- Si(111) with a full top-site H termination (one H per top Si atom) after adsorbing 3.5 H per nm², removal of one surface atom as SiH4(g), 1.15 nm² slab cell: r²SCAN+rVV10 (remark: not checked against measurements; a rebuilt layer, which a real surface needn't reach; an upper bound) removal energy (at the easiest site found, with any ligands taken from the surface) 1.41 eV